Computed values

## CuZr (110) surface (Cm, no. 8), Cu-terminated, with Zr and Zr beneath
r²SCAN results
work function: 3.95 eV

## cesium lead carbonate fluoride (10-11) surface (P-6m2, no. 187), F-terminated, with Pb beneath, from the bulk band edges
HSE results
ionization energy: 6.96 eV

## Sb2TeSe2 (R3m), neutral Sb vacancy, site 3a at 0 0 0.21, Sb-rich
r²SCAN+rVV10 results
defect formation energy: 1.25 eV

## ordered Sb2Se1.5S1.5 (Pmc2_1, no. 26)
r²SCAN+rVV10 with HSE06 band edges results
p type limit above valence band: 0.25 eV
n type limit below conduction band: 0.31 eV

## InGaGeF6 (P3m1)
r²SCAN+rVV10 results
nearest neighbours (Ga–F): 1.84 Å
nearest neighbours (Ge–F): 1.96 Å
nearest neighbours (In–F): 2.38 Å

## DyRu2Si2 (I4/mmm), dilute As solute
r²SCAN results
remark: it replaces Si; with a chemical potential of -1.92 eV for the replaced atom
heat of solution from its element: -1.84 eV

## Na3SbO3 (I-43m, no. 217), N on the O site (NO)
HSE results
transition level above valence band (0/-1): 1.96 eV
transition level below conduction band (0/-1): 2.13 eV

## CuHg2GaSe4 (I-4)
r²SCAN+rVV10 results
nearest neighbours (Cu–Se): 2.39 Å
nearest neighbours (Ga–Se): 2.42 Å
nearest neighbours (Hg–Se): 2.66 Å

## SnZn2Se4 (I-4, no. 82), Se antisite on the Sn site (SeSn), in the growth that favours it most
r²SCAN+rVV10 with HSE06 band edges results
formation energy with Fermi level in mid gap: 1.45 eV

## thorium oxyselenide (P4/nmm, no. 129), Th self-interstitial (Th_i)
r²SCAN with HSE06 band edges results
remark: further charges may be stable
zero phonon line (hole capture at charge +3): 1.18 eV
relaxation energy (hole capture at charge +3): 0.68 eV
mean phonon energy (hole capture at charge +3): 17 meV
lower bound on the Huang Rhys factor (hole capture at charge +3): 40.0
classical barrier to nonradiative capture (hole capture at charge +3): 0.09 eV
emission peak if radiative (hole capture at charge +3): 0.49 eV

## half-Heusler PdYSb (111) surface, Sb-terminated, with Pd beneath, from the bulk band edges
HSE results
electron affinity: 4.60 eV

## kagome Sn2Fe3, Al as a dilute alloying solute
r²SCAN results
remark: it replaces Sn; with a chemical potential of 0.0 eV for the replaced atom
heat of solution from its element: -0.41 eV